With r2SCAN meta-GGA, we obtain for Ta₃Cu₂ (I4/mmm) a ρ_calc of 14.30 g/cm^3, a mean NN distance of 2.676 Å, a lattice parameter along the a axis of 3.260 Å, a c of 14.64 Å and a Ta-site bond length averaged over the 14 nearest neighbours of 2.944 Å.
With r2SCAN meta-GGA, we obtain for LaNiCu₂ (R3m) a ρ_calc of 7.515 g/cm^3, a mean NN distance of 2.533 Å, a lattice parameter along the a axis of 4.151 Å, a c of 14.43 Å and a La-site bond length averaged over the 2 nearest neighbours of 2.839 Å.
With DFT (PBEsol), we obtain for Au2AgCu (Immm) a ρ_calc of 15.08 g/cm^3, a mean NN distance of 2.793 Å, a lattice parameter along the a axis of 3.959 Å, a cell length b of 3.983 Å, a c of 7.894 Å and a Cu-site bond length averaged over the 12 nearest neighbours of 2.802 Å.
With r2SCAN meta-GGA, we obtain for ZrRuSe (F4̄3m) a ρ_calc of 8.020 g/cm^3, a mean NN distance of 2.632 Å, a lattice parameter along the a axis of 6.079 Å and a Se-site bond length averaged over the 4 nearest neighbours of 2.632 Å.
Calculations on NbZn₆Sn (P4/mmm) with r2SCAN meta-GGA yield a ρ_calc of 7.714 g/cm^3, a mean NN distance of 2.772 Å, a lattice parameter along the a axis of 3.920 Å, a c of 8.458 Å and a Zn-site bond length averaged over the 12 nearest neighbours of 2.847 Å.
With r2SCAN meta-GGA, we obtain for CaAgRhH₆ (F4̄3m) (+1.5% uniaxial strain parallel to [001]) a ρ_calc of 4.920 g/cm^3, a mean NN distance of 1.834 Å, a shortest Rh–neighbor distance in the first coordination shell of 1.652 Å, a d_max from Rh to its first coordination shell of 1.653 Å and an average strain perpendicular to the loading direction of -0.436 %.
Calculations on ScZn2GaAl (Imm2) with DFT (PBEsol) yield a ρ_calc of 5.445 g/cm^3, a mean NN distance of 2.511 Å, a lattice parameter along the a axis of 3.878 Å, a cell length b of 3.916 Å, a c of 10.94 Å and a Sc-site bond length averaged over the 16 nearest neighbours of 3.174 Å.
Calculations on CaMgAsCl (R3̄m) with r2SCAN+D3(BJ) yield a ρ_calc of 2.997 g/cm^3, a mean NN distance of 2.691 Å, a lattice parameter along the a axis of 4.292 Å, a c of 36.41 Å and a Mg-site bond length averaged over the 4 nearest neighbours of 2.638 Å.